Calculated properties

clean m-HfO2(001), surface Hf atom (bonded to 5 O, and to Cl of the adsorbate; 0.7 Å below the adsorbate-free surface's top heavy atom) beside reacted TaCl5 (split into Cl4Ta (on Hf and O) and Cl (on Hf)), coverage 0.95 per nm² by PBEsol ΔSCF on r²SCAN+rVV10 geometries (remark: its lab check passed, but had no case like this; the surface is metastable, as it has a lower form; other products may be lower; less sure for a transition metal in a compound) → core-level Hf 4f7/2 binding-energy shift (relative to the substrate's own line) 0.19 eV